Simulation summary

At the r2SCAN+rVV10 level, P63/mmc Ti3Al(0001) on Fm-3m MgO(100), fit 2 shows a smallest cross-interface atomic separation of 2.11 Å and an interface dipole (ID) of 2.45 eV. At the r2SCAN+rVV10 level, V (110)/rutile-type MgF2 (101) shows an interface spacing of 1.88 Å. According to r2SCAN+rVV10, trigonal SnS2 (0001) on top of orthorhombic Al2TiO5 (010) has a work of separation of 0.314 J/m2, a smallest cross-interface atomic separation of 2.94 Å and an interface dipole (ID) of -0.138 eV. At the r2SCAN+rVV10 with HSE06 band edges level, Fm-3m CsF(100) on Pm-3m CsPbF3(100) shows a VBO (CsF − CsPbF3) of -3.57 eV and a CBO (CsF − CsPbF3) of 1.02 eV. According to r2SCAN+rVV10, cubic YRh2 (110) on top of cubic GaP (110) (remark: this method failed a lab check: work of separation) has a work of separation of 2.73 J/m2. According to r2SCAN+rVV10, the TaS2/single-layer ZrNCl junction has an unrelaxed work of adhesion of 0.242 J/m2, an interface distance d of 3.29 Å, a WF of the contact of 6.12 eV and a change in E_vac after adding the 2D layer of -0.119 eV. At the r2SCAN+rVV10 level, the Ag (110)/single-layer GaSe junction shows an unrelaxed work of adhesion of 0.535 J/m2, an interface distance d of 2.60 Å, a WF of the contact of 4.14 eV and a change in E_vac after adding the 2D layer of -0.262 eV. According to r2SCAN+rVV10, NiAl (110)/TiO2-terminated cubic perovskite-type BaTiO3 (001) (remark: this method failed a lab check: a work of adhesion's change between two substrates) has a work of separation of 1.54 J/m2, a min(W_sep, 2γ_metal) of 1.54 J/m2 and a contact angle of 103 degrees.